{"compound": "CHCHCHCHCCH₂C(a) → CHCCHCHCCH₂C(a) + H(a) on the Ir(100) facet", "method": "RPBE//rev-vdW-DF2", "remark": "not checked against measurements", "reaction energy at infinite separation of the adsorbed species [eV]": -0.70}
{"compound": "CuCl(110)", "system": "ligand transfer Cl* + Si(CH3)3(NMe2) → NMe2* + SiCl(CH3)3, which hands NMe2 to a top Cu atom (originally bonded to 3 Cl), 1.60 nm² cell", "method": "r2SCAN+rVV10", "remark": "not checked against measurements; other bonds change too; the product has a lower form; the whole slab distorted, so it may not be the real surface", "ΔEr from isolated reactants to desorbed products [eV]": 1.29, "desorption energy of the gaseous reaction product [eV]": 1.01}
{"compound": "the reaction O2* → 2 O* on Rh(211) precovered with 5.6 Cl per nm²", "system": "1.07 nm² cell", "method": "optB88-vdW//rev-vdW-DF2", "remark": "not checked against measurements; an adsorbed state may be short-lived", "reaction energy at infinite separation of the adsorbed species [eV]": -1.77}
{"compound": "reaction SiH₄* → SiH₃* + H* on Si-terminated TaSi₂(10-12) precovered with 3.9 N(CH₃)₂ per nm²", "system": "surface cell area 1.53 nm²", "method": "r2SCAN+rVV10//rev-vdW-DF2", "remark": "not checked against measurements; the layer rearranges into a higher form than its reference, and a lower one may exist; the surface itself rearranges", "reaction energy at infinite separation of the adsorbed species [eV]": -0.55}
{"compound": "reaction RuCp2* → Ru(Cp)* + (Cp)* on Al/Ru-terminated RuAl(110)", "method": "r2SCAN+rVV10//rev-vdW-DF2", "remark": "this method puts whole depositions too far uphill; the slab's lower magnetic state isn't used", "reaction energy at infinite separation of the adsorbed species [eV]": -2.12}
{"compound": "hydroxylated monoclinic HfO2(001), with 7.6 bridging OH per nm²", "system": "reaction O-H* + O-SiH(NMe2)2* → (O)2SiH(NMe2)* + HNMe2 (later ligand exchange; following O-H* + SiH(NMe2)3 → O-SiH(NMe2)2* + HNMe2; the grafted Si is bonded to one O of the surface), 1.06 nm² cell", "method": "r2SCAN+rVV10", "remark": "not checked against measurements; the by-product is still bonded", "ΔEr to the adsorbed state, before desorption [eV]": 0.24, "ΔE for desorption of the volatile product [eV]": 0.80}
{"compound": "elementary step SiH₄* → SiH₃* + H* on NiSi(111) (Ni/Si termination, PF₃ precoverage 2.6 nm⁻²)", "system": "surface cell area 1.16 nm²", "method": "RPBE//rev-vdW-DF2", "remark": "not checked against measurements", "reaction energy at infinite separation of the adsorbed species [eV]": -1.28}
{"compound": "reaction Hf(HN(CH3)2)(N(CH3)2)2(NH2)* → Hf(N(CH3)2)2(NH2)* + HN(CH3)2* on Hf/N-terminated HfN(100)", "method": "optB88-vdW//rev-vdW-DF2", "remark": "this method puts whole depositions too far uphill", "reaction energy at infinite separation of the adsorbed species [eV]": -0.04}